{"formula": "β-molybdenum diboride", "case": "substitutional rhenium on the molybdenum site, site fraction 1/8", "xc": "PBEsol", "substitution energy [eV]": 0.71}
{"formula": "triclinic Mg₂Cd₄SSe₅", "sg": "P1", "xc": "r²SCAN", "electron effective mass [electron masses]": 0.16}